First-principles data

At the rev-vdW-DF2 level, CrS2 [I-42d] shows a magnetic moment of 0.7 μB/atom.
According to WC, tetragonal Tl$_2$MnSiSe$_4$ [I-42m] has a magnetic moment of 0.0 μB/atom.
At the r2SCAN+rVV10 level, CuFe2Se4 [C2/m] shows a magnetic moment of 0.8 μB/atom.
At the r²SCAN level, Mn3Pt4Ni [Cmmm] (+3.6% uniaxial strain along [100], other dimensions held) shows a magnetic moment of 0.0 μB/atom.